Q: What does PBE0-D3(BJ)//ωB97X-D3(BJ) give for the gas-phase dissociative electron attachment e⁻ + NbF4Cl → NbF4 + Cl⁻ (remark: not checked against measurements)?
A: The thermochemical threshold energy at 0 K is 0.07 eV.

Task: estimate the GGA-PBEsol result for intermetallic Mg₃Ni₂Ga (space group Fd3̄m, No. 227) (r2SCAN-relaxed structure).
Answer: mean Fermi velocity 5.29 ×10⁵ m/s

Task: estimate the HSE06 on r²SCAN geometries result for an H atom (neighbours Ga at 1.57 Å (which has 3 O), Ga at 1.85 Å (4 O); nearest O at 2.31 and 2.39 Å) at interstitial H (charge -1; as H on metal; nearest metals Ga at 1.6 Å, Ga at 1.9 Å, Ga at 2.8 Å, Ga at 2.9 Å and Ga at 2.9 Å) in amorphous Ga2O3 (remark: such values missed their lab check, which had only other elements; a learned potential made the glass; usually not the lowest form at this charge).
Answer: quadrupole coupling C_Q of ²H 0.090 MHz and field-gradient asymmetry η 0.14

Q: What does optB86b-vdW on r²SCAN geometries give for Al migration by the vacancy mechanism in TiTaN2 (space group I41/amd) (an ordered alloy, on N's site, paired with a vacancy of N) (remark: not checked against measurements)?
A: The solute-vacancy binding energy (positive if they attract) is 0.81 eV.